Calculated properties

reaction Ru(EtCp)2* + O* → Ru(cyclo[C(CH2CH3)CCHCHCH])(EtCp)* + OH* on Ru(10-15) precovered with 5.9 O per nm², 1.69 nm² cell
functional: rev-vdW-DF2
remark: the search may have missed a lower arrangement of the layer
d(C–H) at the transition state for the bond being cleaved: 1.40 Å
H-O bond length in the transition state (forming bond): 1.35 Å
imaginary frequency of the transition state (magnitude, rigid slab): 1560 cm^-1
q_ads(TS), net Bader charge: -0.70 e
zero-point vibrational energy correction to the forward reaction barrier: -0.11 eV

polar o-HfO2 with 12.5% of the cations replaced by Sc and 3.12% of the O sites left vacant as compensation, (001) film at 0% biaxial strain, one quasi-random Hf28Sc4O62 cell
functional: r2SCAN+rVV10
average AIM (Bader) charge of Sc: 2.12 e
average AIM (Bader) charge of Hf: 2.72 e
average AIM (Bader) charge of O: -1.37 e

Cu (No. 225), solute Co on the (100) surface, unreconstructed, with the step along [011], on the vicinal (9 -1 1) surface with terraces 11.4 Å wide, one Co per 7.6 Å of step, with Co in place of a top-layer Cu atom at the step's foot
functional: GGA-PBEsol
height relative to the unrelaxed step edge: -1.79 Å
in-plane offset Δx from the unrelaxed step edge in the step-down direction: 1.25 Å
d_min(Co-Cu): 2.45 Å

slab model of the monoclinic Hf0.5Zr0.5O2 (011) surface (P21/c, free-standing, 8 cation layers), Hf and Zr in alternate planes, with 3 × (O replaced by 2 F) on each face per 38 Å² cell
functional: r2SCAN+rVV10
remark: not checked against measurements
mean d(F–cation) of interior F with 4 cation neighbours: 2.41 Å
mean Bader charge on F with 4 cation neighbors, film interior: -0.81 e

bare InAs(110), etch step (*As)2(*AsH)InF → the surface without it + InF(g) (InF leaving; once the site has reacted with 1 HF), 1.57 nm² cell
functional: HSE06-D3(BJ)//r2SCAN+rVV10
remark: not checked against measurements; it's only for a move to another site
reaction energy to the adsorbed products, before desorption: 1.60 eV

Ru2Al3 (No. 139), Sn diffusion via vacancies, starting from Sn on Ru's site and a vacancy of Ru, whose lowest pair has Sn moved to Al's site, rich limits set by the pure elements or spontaneous vacancies, ignoring other compounds
functional: optB86b-vdW on r2SCAN geometries
remark: the same calculation in r2SCAN missed its lab check; an upper bound; diffusion in real samples may be far faster
diffusion activation energy at the equilibrium vacancy concentration under Ru-rich conditions: 5.26 eV
diffusion activation energy at the equilibrium vacancy concentration under Al-rich conditions: 3.59 eV

SiC (No. 216), in biaxial tension in (110), equal strains in the plane, free along its normal
functional: r²SCAN
remark: not checked against measurements
ideal biaxial strength (first maximum of the true stress): 46.5 GPa
in-plane equibiaxial strain ΔL/L_0 at the stress peak: 18 %
ratio of theoretical strength to biaxial modulus (σ_th/M): 0.079

hydroxylated monoclinic ZrO2(001) with 7.5 bridging OH per nm², etch step *Zr + *OH + HF(g) + HF(g) → *Zr-F + HF(g) + H2O(g) (HF turning OH into H2O, with a second HF as the proton's relay), 1.07 nm² cell
functional: rev-vdW-DF2//r2SCAN+rVV10
remark: not checked against measurements
pre-reaction coadsorption energy of the two molecules (negative values indicate binding): -1.26 eV
E_rxn (non-interacting products minus non-interacting reactants): 0.11 eV
net energy change from separated reactants to separated products at the best site located: -0.46 eV
E(adsorbed products) − E(separated reactants): -1.66 eV

RuSi (No. 221), La diffusion via vacancies, on Ru's site, paired with a vacancy of Ru
functional: optB86b-vdW on r2SCAN geometries
remark: not checked against measurements; a lower resting form in this method isn't counted
binding energy of the solute–vacancy pair (positive values mean binding): 0.91 eV

low-cristobalite SiO2(101) (single-silanol coverage: 4.9 nm⁻²), band of the O-H stretch of OH bonded to Hf (the higher in wavenumber of 2 such; one mode per cell) at the reacting site after the step O-HfCl2(OH)* + H2O → O-HfCl(OH)2* + HCl (earlier: HfCl4 binds at O-H and loses Cl as HCl, then H2O replaces the grafted group's Cl with OH, releasing HCl), 1.6 nm² cell
functional: GGA-PBEsol
remark: such values missed their lab check in r2SCAN+rVV10; the product may have lower forms
harmonic frequency ω: 3835 cm^-1

zircon-type HfSiO4, Hf vacancy complexed with Si-site P, charge 0, spin 1/2, about C1 symmetry, nucleus: Hf with 8 O at 2.10 to 2.27 Å, 4.55 Å from the atom with the most spin
functional: r2SCAN on HSE06 geometries
remark: this charge is never the stable one
spin density integrated over the atom's Voronoi cell: -0.001 electrons

A-type La2O3, O-site C, charge 0, spin 1, on the O site with 6 La at a mean 2.73 Å, about C2h symmetry, nucleus: C with 6 La at 2.79 to 2.80 Å and 6 O at 3.13 to 3.20 Å, part of the defect and with the most spin
functional: PBEsol on HSE06 geometries
A_iso(¹³C): 25.3 MHz
anisotropic ¹³C HFC A_aniso (A∥ = A_iso + 2A_aniso): -28.4 MHz
spin density integrated over the atom's Voronoi cell: 1.530 electrons

Al(hfac)Cl adsorbed on Al/Cu-terminated η2-CuAl(001) (axes b < c < a), hfac: hexafluoroacetylacetonate
functional: optB88-vdW//rev-vdW-DF2
remark: the same calculation in rev-vdW-DF2 missed its lab check
formation energy relative to Al(s), HCl(g), H2O(g), CH4(g), HF(g) and H2(g): 3.42 eV

HfO2 (No. 29), Hf-site Y complexed with O-site N, in its lowest form at each charge
functional: HSE
remark: not checked against measurements
relaxation volume (charge state +1, electron reservoir at the VBM): 11.7 Å^3
relaxation volume in charge state +1 with the Fermi level at the conduction band minimum: 13.1 Å^3

a shorted capacitor of polar (Pca21) Hf0.5Zr0.5O2 (111) between Ru(0001) electrodes, 6 cation planes thick, ordered alloy, hcp Ru strained to fit the film, abrupt single-domain model, polarization counted from cubic fluorite, with Zr in place of all the outermost cations at its top interface, at the bottom electrode
functional: PBEsol on r2SCAN+rVV10 geometries
remark: the same calculation in r2SCAN+rVV10 missed its lab check; includes any change in the interface's bonding
switching-induced shift of the electron injection barrier (P away from minus toward the electrode): -0.18 eV

amorphous InGaZnO_x (In/Ga/Zn molar ratio 1/3/6), O atom (neighbours Zn at 1.96 Å (which has 4 O), Zn at 1.97 Å (4 O), Ga at 2.01 Å (5 O), In at 2.13 Å (5 O)), defect-free, quenched sample 5, 1 eV broadening, energy scale calibrated to ZnO's measured peak
functional: r2SCAN with a full core hole
remark: not checked against measurements; a learned potential made the glass
O K-edge XAS peak cross-section (1st of 5 peaks): 1.11 Mb
X-ray absorption cross-section σ at the 2nd of 5 O K-edge peaks: 0.69 Mb
photoabsorption cross-section σ at the 3rd of 5 O K-edge peaks: 0.71 Mb
O K-edge XAS peak cross-section (peak 4 of 5): 0.62 Mb
O K-edge XAS peak cross-section (peak 5 of 5): 0.41 Mb

β-Si3N4(0001) surface with 6.0 OH/nm² and 6.0 NH/nm², ordered monolayer of the silanetriol C11H27NO3Si (O-H* + R-Si(OH)3 → O-Si(OH)2R* + H2O, R = 11-aminoundecyl), 2 molecules per nm², 1 per cell
functional: r2SCAN+rVV10 on rev-vdW-DF2 geometries
remark: not checked against measurements; the silanes aren't cross-linked; the uncoated surface has a lower, rebuilt form
ΔE_rxn per molecule (vs uncoated surface + gas, negative if favourable): -1.62 eV

SiH2Cl2 adsorbed on the clean adatom–rest-atom reconstructed Si(111)-(2×2) surface, coverage 0.65 per nm², reacted: split into SiH2Cl (on Si) and Cl (on Si), 1 Si-Cl bond opened
functional: RPBE-D3//r2SCAN+rVV10
remark: the same calculation in r2SCAN+rVV10 missed its lab check; other products may be lower
reaction energy for chemisorption from the gas, with reaction at the surface (negative = exothermic): -1.87 eV

conversion of one adsorbed N2H4 to 2 adsorbed NH2 species on the iridium (111) surface precovered by CO at an areal density of 7.8 per nm², 1.03 nm² cell
functional: rev-vdW-DF2
remark: the layer rearranges into a higher form than its reference, and a lower one may exist; the saddle is mainly another motion than the bond's breaking
TS bond distance of the cleaving N–N bond: 2.58 Å
imaginary frequency of the transition state (magnitude, rigid slab): 308 cm^-1
q_ads(TS), net Bader charge: -0.31 e
zero-point vibrational energy correction to the forward reaction barrier: -0.18 eV

an O vacancy near the interface of Al2O3 on Ga-terminated GaAs(001), 0.1 Å into the amorphous Al2O3 from interface 1, the upper cation-terminated (001) face of GaAs against Al2O3
functional: TASK
remark: one site in one model; includes a wider rearrangement of the stack; a lower structure may be missing; the same calculation in HSE06 missed its lab check
E(+2/0) − E_V, with E_V of GaAs: 0.99 eV

NiSi2 (No. 225), Sn diffusion via vacancies, on Si's site, paired with a vacancy of Si
functional: PBEsol on r2SCAN geometries
remark: not checked against measurements; an upper bound; activation energies built on it missed their lab check
E_m (3D): 1.35 eV
highest saddle-point energy for solute jumps, relative to the most stable solute–vacancy pair: 0.67 eV

uncoated GaN(10-10) substrate, ordered monolayer of the sulfonic acid C10H5F17O3S (R-SO3H → RSO3* + H*, R = 1H,1H,2H,2H-perfluorodecyl, H* on a surface anion), 2.43 molecules per nm², 2 per cell
functional: r2SCAN+rVV10 on rev-vdW-DF2 geometries
remark: this kind of calculation missed its lab check; such changes were mostly too negative
work function shift ΔΦ on coating (vacuum-level step, excluding band bending): -0.03 eV

Ge(111) terminated with one Cl per outermost Ge atom, etch step (*Ge)GeCl3 + *Ge-Cl → *Ge-*Ge + GeCl4(g), where the two that stay were already bonded before the step (GeCl4 leaving, with a neighbour's Cl; once the site has reacted with 2 HCl), 1.25 nm² cell
functional: RPBE//r2SCAN+rVV10
remark: r2SCAN+rVV10 missed its lab check on barriers; includes the strain of a crowded layer; its electronic state is in doubt
forward activation energy: -0.45 eV
overall barrier including desorption (largest rise from any state to a later one): 0.00 eV

short-circuited RuAl(110)/Hf0.5Zr0.5O2(001)/RuAl(110) capacitor with a ferroelectric Pca2_1 film, 8 cation planes thick, ordered alloy, CsCl-type RuAl strained to fit the film, abrupt single-domain model, polarization counted from cubic fluorite, with 1/2 O added for each outermost cation at its top interface, polarized toward the top interface
functional: RPBE on r2SCAN+rVV10 geometries
remark: not checked against measurements; includes any change in the interface's reconstruction
ΔE vs. stoichiometric interface (ref. O2, 0 K, no correction): -3.27 eV per O added